r²SCAN gives BiCoS<sub>2</sub> (R-3m) a R at λ = 450 nm of 57 %, a R at λ = 550 nm of 48 %, a R at λ = 633 nm of 52 % and a R at λ = 650 nm of 52 %.
r²SCAN predicts that Pd5Sn3 (Cmmm) has a R at λ = 450 nm of 43 %, a R at λ = 550 nm of 55 %, a R at λ = 633 nm of 58 % and a R at λ = 650 nm of 59 %.
r²SCAN predicts that Sr2Pd4AgGa3 (P-4m2) has a R at λ = 450 nm of 48 %, a R at λ = 550 nm of 62 %, a R at λ = 633 nm of 68 % and a R at λ = 650 nm of 69 %.
r²SCAN gives Ba<sub>2</sub>Pd<sub>6</sub>BAs (R-3m) a R at λ = 450 nm of 41 %, a R at λ = 550 nm of 48 %, a R at λ = 633 nm of 51 % and a R at λ = 650 nm of 50 %.
r²SCAN gives Zr<sub>2</sub>CuAg (Pmma) a R at λ = 450 nm of 62 %, a R at λ = 550 nm of 56 %, a R at λ = 633 nm of 55 % and a R at λ = 650 nm of 55 %.
r²SCAN gives HfZr<sub>2</sub>TiN (P4/mmm) a R at λ = 450 nm of 51 %, a R at λ = 550 nm of 54 %, a R at λ = 633 nm of 54 % and a R at λ = 650 nm of 55 %.
r²SCAN predicts that Na2AuSn3 (P63/mmc) has a R at λ = 450 nm of 60 %, a R at λ = 550 nm of 60 %, a R at λ = 633 nm of 55 % and a R at λ = 650 nm of 54 %.
r²SCAN predicts that SrIr<sub>2</sub>Al<sub>2</sub> (P4/nmm) has a R at λ = 450 nm of 55 %, a R at λ = 550 nm of 56 %, a R at λ = 633 nm of 56 % and a R at λ = 650 nm of 55 %.